Calculated properties

MAX-phase Zr₂InN, +1.5% uniaxial strain along [0001], other dimensions held / HSE06 hybrid DFT (remark: without LO-TO splitting) / top zone-centre optical mode 521 1/cm
In₂GaP₂Bi (Cm, no. 8) / r2SCAN meta-GGA / mean Bi-site bond distance (CN = 4) 2.820 angstrom
delta-Pd2Al3 (P-3m1), at 3 GPa / r2SCAN meta-GGA / min. optical phonon freq. at Γ (imag. as negative) 154.6 1/cm
NbRuCuAl (F4̄3m, no. 216) / r2SCAN-L / atomic volume 15 Å^3/atom
AgTeF₆ (Fm3̄m, no. 225), +0.8% biaxial strain in the (111) plane / vdW-DF-cx / atomic volume 20 Å^3/atom
GaBP₂ (P4̄m2, no. 115) / r2SCAN meta-GGA / lattice constant a 3.488 angstrom / lattice parameter c 5.143 angstrom / density ρ 3.781 g/cm³ / nearest-neighbor distance averaged over all atoms 2.113 angstrom / shortest P–X distance (X in the first shell) 2.053 angstrom / longest P bond length in the first coordination shell 2.292 angstrom
ScInN₂ (Pmn2₁, no. 31) / DFT-LDA / electron effective mass m* 0.36 m_e
CrHfAs2 (P-3m1) / DFT-LDA (remark: doubtful: it includes the strain energy of another functional's geometry) / enthalpy of formation -0.5 eV per atom
Hg₂AlBiO₆ (R3, no. 146) / DFT-LDA / N(E) within ~0.2 eV of E_F 0.388 states/eV per atom
YLuV₂O₈ (I4̄, no. 82) / HSEsol / calculated energy band gap 4.2 eV
KLa₂NbO₆ (C2/m, no. 12), +3% biaxial strain in the (010) plane / DFT (PBEsol) (remark: without LO-TO splitting) / top zone-centre optical mode 762 1/cm
KCuCl₂ (I4̄2d, no. 122), +1.5% biaxial strain in the (001) plane / DFT (PBEsol) / strain energy 1.629 meV per atom / mean biaxial stress (tension positive) 0.742 GPa